DFT results

| crystal | space group | functional | result |
|---|---|---|---|
| N10Si7Sr | Pc | HSE06 | calculated VBM–CBM gap 5.3 eV |
| B2IrW2 | Immm | r²SCAN | unscreened plasma energy of the conduction electrons 4.80 eV; minimum unscreened ħω_p over polarizations 3.83 eV; fraction of incident sunlight absorbed by an opaque specimen 39 %; visible transmittance T_vis at a film thickness of 10 nm 17 %; bandwidth of hyperbolic dispersion 0.00 eV; absorptive part ε2 of the interband dielectric function averaged from 800 to 2500 nm 41 |
| Ca2Cl7Cs2Tl | I4/mmm | r2SCAN+rVV10 | ΔEf -2.4 eV per atom |
| Y3Ir2PdIn3 | P-62m | r²SCAN | 11 component of the elastic stiffness tensor in Voigt notation 154 GPa; 12 component of the elastic stiffness tensor in Voigt notation 93.4 GPa; 13 component of the elastic stiffness tensor in Voigt notation 93.9 GPa; 33 component of the elastic stiffness tensor in Voigt notation 135 GPa; 44 component of the elastic stiffness tensor in Voigt notation 54.2 GPa |
| As2CrFe | Pnnm | r²SCAN | Cr 3d PDOS per atom integrated over occupied states 5.0; barycentre of the filled part of the Cr 3d band referenced to the Fermi energy -2.44 eV; Fe 3d PDOS per atom integrated over occupied states 6.6; barycentre of the filled part of the Fe 3d band referenced to the Fermi energy -3.17 eV; As 4s PDOS per atom integrated over occupied states 1.7; barycentre of the filled part of the As 4s band referenced to the Fermi energy -11.64 eV |
| Ag5S | Cmmm | r²SCAN | shear modulus of elasticity 21.0 GPa; Young's modulus E 58.7 GPa; Poisson ratio 0.40; theoretical density 9.08 g/cc; hydrostatic bulk modulus 94.8 GPa; elastic anisotropy (universal index) 0.80 |
| B2Br8RbTl | R-3 | r²SCAN | r²SCAN energy gap without spin-orbit interaction 4.89 eV |
| InPt4Rh | C2/m | r²SCAN | ΔEf -0.2 eV per atom |
| CaP2O6 | Cc | r2SCAN with spin–orbit coupling | energy separation of the spin-split valence bands 0.00 meV; CB spin splitting 0.00 meV |
| CsRb2InAs2 | Ibam | r2SCAN+rVV10 | E_above_hull 27 meV per atom; E_coh 2.45 eV per atom; theoretical density 4.17 g/cc |
| AsCu3Te4 | Pmn21 | r2SCAN+rVV10 | mean Bader basin volume V_Bader of Cu 16.5 Å³; mean Bader basin volume V_Bader of As 24.3 Å³; mean Bader basin volume V_Bader of Te 33.6 Å³ |
| Ca2CuIn3 | Pmm2 | r²SCAN | C_abs/V of a small sphere in water (400–700 nm) 24 μm²/μm³; C_abs/V of a small sphere in water (700–1350 nm) 3.4 μm²/μm³ |
| hollandite Ir4KO8 | C2/m | r²SCAN | ΔEf -1.0 eV per atom |
| AgCaSb | Pnma | r²SCAN | mean Bader basin volume V_Bader of Ca 14.8 Å³; mean Bader basin volume V_Bader of Ag 23.3 Å³; mean Bader basin volume V_Bader of Sb 36.8 Å³ |
| AuCdRbSe2 | Cmme | r2SCAN+rVV10 shifted to the HSE06 gap | long-wavelength index of refraction 2.38; electronic contribution to the dielectric constant 5.67; n(589 nm) 2.54; Δn (long-wavelength limit) 0.071; birefringence Δn at 589 nm 0.085; Vd 11 |
| Ba2LaPt | P4/nmm | r²SCAN | theoretical density 5.49 g/cc |
| GdHTe | P-6m2 | r²SCAN | average Gd Bader charge 1.74 e; average H Bader charge -0.62 e; average Te Bader charge -1.12 e |
| In2Se5 | Cc | r2SCAN+rVV10 shifted to the HSE06 gap | calculated offset of the absorption onset above the band gap 0.16 eV; photon energy hν at the 10 per micron onset of direct absorption 2.75 eV; absorption coefficient at 589 nm from direct transitions 1.4 per μm; ideal solar cell efficiency for a 0.5 μm thick absorber with direct absorption only 19.6 % |
| LaYMn2Si4 | Pm | r²SCAN | average La Bader charge 1.38 e; average Y Bader charge 1.65 e; average Mn Bader charge 0.27 e; average Si Bader charge -0.89 e |
| CrPd4Pt3 | Immm | r²SCAN | ρλ along the worst axis 11.8 ×10⁻¹⁶ Ω m² |
| I6LiNb | C2/m | r2SCAN with spin–orbit coupling | energy separation of the spin-split valence bands 0.00 meV; valence-band spin-splitting coefficient α 0.00 eV Å; CB spin splitting 0.00 meV; spin-splitting parameter α of the conduction band 0.00 eV Å |
| Co4HfTa | F-43m | r2SCAN with spin–orbit coupling | spin magnetization 0.70 T |
| FeHfIr4Zn2 | P4/mmm | r²SCAN | nearest-neighbour Fe–Ir distance 2.61 angstrom; nearest-neighbour Ir–Zn distance 2.61 angstrom; nearest-neighbour Hf–Ir distance 2.71 angstrom |
| MgCu2Zn9 | P6/mmm | r²SCAN | D(EF) 0.23 per eV per atom |
| Cr4CuMnSe8 | F-43m | r2SCAN with spin–orbit coupling | orbital moment of Cu for a-axis magnetisation 0.008 μ_B; orbital moment of Mn for a-axis magnetisation 0.014 μ_B; orbital moment of Cr for a-axis magnetisation -0.008 μ_B |
| AsPTe2Y4 | P2/m | r2SCAN+rVV10 | shear modulus of elasticity 49.4 GPa; Young's modulus E 122 GPa; Poisson ratio 0.23; theoretical density 5.68 g/cc; hydrostatic bulk modulus 76.6 GPa; elastic anisotropy (universal index) 0.86 |
| AuCu4Ga | Pmmn | r²SCAN | average Cu Bader charge 0.07 e; average Au Bader charge -0.67 e; average Ga Bader charge 0.37 e |
| CuS3SnY | P21/m | r²SCAN | effective mass of holes at 7° to the ab-plane normal 0.68 m₀; hole effective mass at 7° from the a axis 0.96 m₀; b-axis hole mass mh,b 2.8 m₀ |
| Cu2Au3Al2 | C2/m | r²SCAN | bandwidth of hyperbolic dispersion 0.00 eV; absorptive part ε2 of the interband dielectric function averaged from 800 to 2500 nm 38 |
| Ga2HfTa2 | P4/mbm | r²SCAN | bare plasma frequency ωpl 4.34 eV; square root of the mean-square Fermi velocity 4.93 ×10⁵ m/s; ρ·λ 13.4 ×10⁻¹⁶ Ω m²; ωp,min 3.28 eV; largest intraband plasma frequency 5.91 eV; ρ0λ along the best axis 7.36 ×10⁻¹⁶ Ω m² |
| Mn2PtZn | F-43m | r²SCAN | Im ε_inter at ħω = 3 eV 17; Im ε_inter at ħω = 5 eV 6.7 |
| AgB2F8Li | P-3m1 | r²SCAN | electron DOS effective mass 0.87 m₀; effective conduction band density of states (300 K) 2e+19 per cm³; CB1–CB2 separation 3.98 eV; valence-band hole effective mass 50 m₀; VB1–VB2 splitting 0.00 eV |